Calculated properties

Ta2Si in I4/mcm was studied in MS-PBEl, where its density of states within about 0.4 eV of the Fermi level equals 0.576 states/eV per atom.

tetragonal AgAsIn$_2$Te$_2$ in I$\bar{4}$m2 was studied in HSE06 hybrid DFT, where its calculated band gap equals 0.49 eV.

Within HSE06 hybrid DFT, the (010) surface of HfTiNi2 in P21/m (5.9 Å film) (remark: doubtful: it includes the strain energy of another functional's geometry) is found to have a surface energy of 2.27 J/m2.

Within MS0, a (001)-oriented surface of tetragonal CSc$_4$Sn$_2$ in I4/mmm (14.8 Å slab) (remark: doubtful: it includes the strain energy of another functional's geometry) is found to have a surface energy of 0.70 J/m2.

Within MS0, a (110)-oriented surface of cubic intermetallic BaCaAu$_2$ in Fm$\bar{3}$m (8.0 Å slab) is found to have a work function of 2.48 eV.

Within HSE06 hybrid DFT, a free-standing 2D crystal of orthorhombic Mo$_2$S$_3$Te in Pmc2$_1$ (3-layer slab) is found to have a calculated band gap of 0.00 eV.

The Co$_{Ti}$ defect in NiAs-type STi (substitution level 1/18) was studied in DFT (PBEsol), where its substitution energy equals 2.89 eV.

Within optB88-vdW, a (10$\bar{1}$0)-oriented surface of trigonal intermetallic BaMgAu$_2$Zn$_2$ in P$\bar{3}$m1 (7.8 Å slab) (remark: doubtful: it includes the strain energy of another functional's geometry) is found to have a surface energy of 1.17 J/m2.

Within DFT (PBEsol), a (010)-oriented surface of orthorhombic zirconium niobium silicide (ZrNbSi) in Pnma (5.4 Å slab) is found to have a density of states within about 0.2 eV of the Fermi level of 0.967 states/eV per atom.

Within HISS, rhombohedral CSi$_8$Sn in R3m (remark: doubtful) is found to have a density of states within about 0.2 eV of the Fermi level of 0.091 states/eV per atom.

Within r2SCAN meta-GGA, a (110)-oriented surface of cubic intermetallic Mg$_2$AuAg in Fm$\bar{3}$m (11.5 Å slab) is found to have a surface energy of 0.94 J/m2.

The Be$_{S}$ defect in rhombohedral gallium sulfide (GaS) in R$\bar{3}$m (substitution level 1/14) was studied in rVV10, where its substitution energy equals 4.14 eV.

Tl2LaRbBr6 in #146 was studied in DFT-LDA, where its calculated widest gap near the Fermi level equals 3.497 eV and its calculated gap between filled and empty levels equals 3.497 eV.

Within rVV10, monoclinic Mo$_3$S$_5$Se$_5$W$_2$ in Cm is found to have a volume of 20.0 Å³/atom.

The neutral Y$_{La}$ defect in orthorhombic intermetallic La$_2$YPt$_4$Ga$_3$ in C222 (periodic cell with 30 atoms) was studied in r2SCAN meta-GGA, where its density of states within about 0.4 eV of the Fermi level equals 0.582 states/eV per atom.

The neutral O$_{i}$ defect in trigonal C$_2$Ge$_3$Si$_7$ in P3m1 (36 atoms per supercell, pure elements as reference) was studied in HSE06 hybrid DFT (remark: doubtful: it includes the strain energy of another functional's geometry), where its formation energy equals -3.28 eV.

HfTi2C3 in I4/mmm was studied in DFT-LDA (remark: doubtful: it includes the strain energy of another functional's geometry), where its formation energy equals -0.95 eV/atom.

The (100) surface of VPd2 in Immm (4.0 Å film) was studied in DFT (PBEsol), where its mean distance to the nearest neighbour equals 2.526 Å, its distance between the film's outermost nuclei equals 2.680 Å and its shortest distance between two atoms equals 2.122 Å.

Within DFT (PBEsol), Sn substituting for Sb in MgAuSb in I-4m2 (under -2% of biaxial strain in the (001) plane, 12.5% Sn) is found to have a lattice constant a of 4.470 Å, a lattice constant c of 6.584 Å, a mean distance from the doped site to its 4 nearest neighbours of 2.749 Å and a change in volume per atom of -0.615 %.

Within HSE06 hybrid DFT, a (110)-oriented film of intermetallic TiRh$_2$Al$_3$ (≈8-Å-thick layer with the outermost Al substituted by Cu, indices in the ordered crystal's lattice basis) is found to have a calculated band gap of 0.00 eV.

Within DFT (PBEsol), tetragonal intermetallic Mn$_2$Fe$_3$Pt$_2$Ni$_3$ in P4mm (remark: not the ground state) is found to have a formation energy of -0.05 eV/atom.

The As$_{N}$ defect (4-fold site) in monoclinic Hf$_2$N$_2$O in P2$_1$/m (substitution level 1/16) was studied in DD-r²SCANH+SOC, where its calculated widest gap near the Fermi level equals 2.461 eV and its calculated gap between filled and empty levels equals 2.461 eV.

A (100)-oriented surface of monoclinic indium gallium telluride (In$_2$GaTe$_3$) in C2/m (12.8 Å slab) was studied in r2SCAN meta-GGA, where its work function equals 4.51 eV.

A neutral Al-on-Ni antisite (site 2 of 3) in RhCo2Ni3Al6 in Amm2 (24-atom cell) was studied in r²SCAN+rVV10, where its spin polarisation near the Fermi level equals 3.66 %, its net spin moment of the cell equals 2.63 μB and its largest spin moment on one atom equals 0.811 μB.

The Sn$_{Nb}$ defect in monoclinic BrI$_2$NbO in C2 (with 16.7% tin) was studied in DD-r²SCANH, where its calculated gap between filled and empty levels equals 0.000 eV.

rhombohedral As$_3$B$_5$PSb in R3m was studied in r²SCAN+D3(BJ)-ATM, where its calculated band gap equals 0.64 eV.

Within mBEEF, the neutral V$_{O}$ defect (next to 1 Li) in trigonal lithium yttrium molybdenum oxide (LiYMo$_3$O$_8$) in P3m1 (26 atoms per supercell, pure elements as reference) (remark: doubtful: it includes the strain energy of another functional's geometry) is found to have a formation energy of 5.80 eV.

Within r²SCAN+D3(BJ), cubic Ba$_3$S$_5$Si in P$\bar{4}$3m is found to have a mean electron effective mass of 0.65 m_e.

The Sb$_{Mo}$ defect in monoclinic intermetallic MoAl$_5$ in C2/c (substitution level 1/6) was studied in HSE06 hybrid DFT (remark: doubtful: it includes the strain energy of another functional's geometry), where its substitution energy equals 4.79 eV.

Within HSE06 hybrid DFT, the neutral Ti$_{Ge}$ defect in orthorhombic GeSi$_2$Ti$_5$ in Ama2 (periodic cell with 32 atoms) is found to have a density of states within about 0.4 eV of the Fermi level of 0.471 states/eV per atom.

hcp Ni was studied in WC, where its density of states within about 0.2 eV of the Fermi level equals 1.991 states/eV per atom, its mean Fermi velocity equals 1.973 10⁵ m/s, its spin polarisation near the Fermi level equals -82.82 % and its largest spin moment on one atom equals 0.636 μB. Experimentally, Ni (fcc, Fm-3m) has an ordered moment of 0.6 μB (for Ni, 0 K, neutron diffraction).

cubic intermetallic PdHg in P2$_1$3 was studied in DFT (PBEsol), where its formation energy equals -0.16 eV/atom. As measured, PdHg (P4/mmm) has a formation enthalpy of -11.3 kcal/mol.